Q: What does PBEsol+DMFT at 600 K with a fixed double counting give for Zr2FeCoSb2 (space group P-4m2) (double counting: fixed, kelvin: 600)?
A: The magnetic-ion character at the poorer band edge in DMFT, set to 0 if gapless or if a wide band determines the gap is 0.0 %.

Q: What does PBEsol+DMFT at 600 K give for MnAs₂O₆ (space group P3̄1m)?
A: The magnetic-ion character at the poorer band edge in DMFT, set to 0 if gapless or if a wide band determines the gap is 0.0 % and the average long-lived magnetic moment of the Mn atoms from DMFT is 4.9 μB.

Task: estimate the PBEsol+DMFT at 600 K result for RaRhO₃ (space group P6₃/mmc) (double counting: following, kelvin: 600).
Answer: magnetic-ion character at the poorer band edge in DMFT, set to 0 if gapless or if a wide band determines the gap 0.0 %

Q: What does PBEsol+DMFT at 600 K with a fixed double counting give for TiVAs2 (space group P-3m1) (double counting: fixed, kelvin: 600)?
A: The magnetic-ion character at the poorer band edge in DMFT, set to 0 if gapless or if a wide band determines the gap is 0.0 %.

Task: estimate the PBEsol+DMFT at 600 K with J = 1.1 eV and a fixed double counting result for YCo₃Ni₂ (space group P6/mmm) (j: 1.1, double counting: fixed, kelvin: 600).
Answer: magnetic-ion character at the poorer band edge in DMFT, set to 0 if gapless or if a wide band determines the gap 0.0 %

Task: estimate the PBEsol+DMFT at 600 K result for NiF₃ (space group R3̄) (double counting: following, kelvin: 600).
Answer: magnetic-ion character at the poorer band edge in DMFT, set to 0 if gapless or if a wide band determines the gap 46 %

Q: What does PBEsol+DMFT at 600 K with a fixed double counting give for CoTl₈O (space group R3̄m) (double counting: fixed, kelvin: 600)?
A: The magnetic-ion character at the poorer band edge in DMFT, set to 0 if gapless or if a wide band determines the gap is 0.0 %.

Q: What does PBEsol+DMFT at 600 K give for MnF₃ (space group I4/mcm) (double counting: following, kelvin: 600)?
A: The magnetic-ion character at the poorer band edge in DMFT, set to 0 if gapless or if a wide band determines the gap is 79 %.